P at the coincidence interface of Cu(001) with TiN(001), most stable site, one solute atom per 0.83 nm², matched at 13:9 surface cells, rotated by 33.7°, TiN strained by 1.5% and 1.5% by DFT (r2SCAN) (remark: an idealized interface, with no sites tried inside the TiN) → shortest P-Cu distance from the solute 2.27 Å, shortest P-Ti distance from the solute 2.62 Å, Bader charge of the P solute -0.78 e, Voronoi volume of the P solute 11.4 Å³